{"compound": "ZrNbTi2Si4", "space_group": "Pm", "method": "optPBE-vdW", "average DOS within approximately ±0.2 eV of the Fermi level [states/eV per atom]": 0.490}